Calculations on Zr4Pt4SnGeSi2 in Pm, #6 with HSE06 yield a density of 9.826 g/cm³, a mean distance to the nearest neighbour of 2.628 Å, a lattice constant a of 7.562 Å, a lattice constant b of 4.364 Å, a lattice constant c of 7.566 Å and a β of the conventional cell of 109.5 °.
Calculations on Nb3VN4 in P3m1, #156 with r²SCAN yield a lattice constant a of 3.139 Å, a lattice constant c of 11.69 Å, a density of 6.421 g/cm³, a mean distance to the nearest neighbour of 1.938 Å and a shortest distance between two atoms of 1.849 Å.
Calculations on a neutral Al-on-As antisite defect (Al_As) (next to 3 Al and 1 In) in InAl3As3Sb in Amm2, #38 (32-atom cell, from the pure elements) with PBEsol yield a defect formation energy of 2.95 eV.
With LDA, we obtain for the (1 1 0) face of In2GaTe3 in I4/mmm, #139 (9.1 Å film) (remark: doubtful) a work function of 4.88 eV.
Calculations on the (1 1 0) face of Zr5RuCo4 in P4/mmm, #123 (9.0 Å film) with HSEsol (remark: doubtful: it includes the strain energy of another functional's geometry) yield a surface energy of 2.33 J/m².
Calculations on the neutral Sr vacancy (V_Sr) in SrPb3Te4 in Cmmm, #65 (32-atom cell) with HSE06 yield a computed widest gap near the Fermi level of 1.356 eV and a computed gap between filled and empty levels of 0.000 eV.
With r²SCAN, we obtain for a neutral O vacancy (site 3 of 8) in HfTiSi2O8 in Cm (36-atom cell) (remark: doubtful: the result may have an error that comes from the set-up or the analysis) a mean outward shift of the defect site's first shell of neighbours of 0.191 Å.
With PBEsol, we obtain for a neutral Ga-on-P antisite defect (Ga_P) (site 1 of 6) in InGa3Al2P6 in Pmm2, #25 (24-atom cell, from the pure elements) a defect formation energy of 2.54 eV.
With HISS, we obtain for a (100) film of RuIn3 (about 10 Å thick) (remark: doubtful: the cells may be in different spin or electronic states, so their differences needn't come from the stated change) a work function of 3.97 eV.
With r²SCAN, we obtain for a neutral As vacancy in Ga3AlAs2Sb2 in Cmm2 (32-atom cell) a computed gap between filled and empty levels of 0.000 eV.
With HSE06, we obtain for a sheet of TaSnPtS6 in Cm (1 layer) a computed band gap of 0.00 eV.
With HSE03, we obtain for the neutral Sc vacancy (V_Sc) (15-fold site) in Sc10As3Se3 in P31m, #157 (48-atom cell) a density of states within about 0.4 eV of the Fermi level of 0.600 states/eV per atom.
Calculations on the neutral Pt vacancy (V_Pt) in Pt2Pd9Ag in P4/mmm, #123 (24-atom cell) with r²SCAN-L yield a density of states within about 0.4 eV of the Fermi level of 1.492 states/eV per atom.
Calculations on the (1 0 1) face of manganese aluminum in P4/mmm, #123 (12.8 Å film) with HSE06 yield a computed band gap of 0.00 eV.
Calculations on the (10-10) surface of La3FeAl3Si2 in P-62m (6.1 Å film) with PBEsol+DMFT yield a computed band gap of 0.00 eV.
Calculations on In2Ga8P5Sb5 in Cm, #8 with HSE06 yield a computed gap between filled and empty levels of 0.199 eV.
With r²SCAN+D3(BJ)-ATM, we obtain for Zn replacing Al (Zn_Al) (site 4 of 4) in Ga4Al4P7As in R3m, #160 (1 in 12) a computed widest gap near the Fermi level of 1.507 eV and a computed gap between filled and empty levels of 0.000 eV.
Calculations on Ag replacing Ni (Ag_Ni) in Ru3NiAl4 in Pmmm, #47 (1 in 4) with MGGAC yield a density of states within about 0.4 eV of the Fermi level of 0.376 states/eV per atom.
With TM, we obtain for the neutral Si vacancy (V_Si) (site 1 of 3) in La2Rh3GaSi4 in P-4m2, #115 (30-atom cell, from the pure elements) (remark: doubtful: it includes the strain energy of another functional's geometry) a defect formation energy of 2.40 eV.
With LDA, we obtain for the neutral Pt vacancy (V_Pt) in Sc3RuPt2 in P4/mmm, #123 (24-atom cell) a density of states within about 0.4 eV of the Fermi level of 0.522 states/eV per atom.
With PBEsol, we obtain for Ag4ZnIn2 in C2/m, #12 a volume of 18.7 Å³ per atom.
Calculations on the (311) surface of ceria (CeO2) in Fm-3m (9.8 Å film) with r²SCAN yield a surface energy of 1.61 J/m². Experimentally, CeO2 (Fm-3m) has a mean surface energy of 0.86 J/m² (surface enthalpy, hydrated surface, averaged over facets, calorimetry on nanoparticles).
With PBEsol+DMFT, we obtain for Ru3Co in P6_3/mmc, #194 a largest lasting moment of a d shell in the paramagnet of 0.194 μB, a largest instantaneous moment of a d shell of 1.571 μB and a mass enhancement of the quasiparticles of 1.287.
Calculations on InSb3Se2Te4 in Pm, #6 with HSEsol yield a computed band gap of 0.60 eV.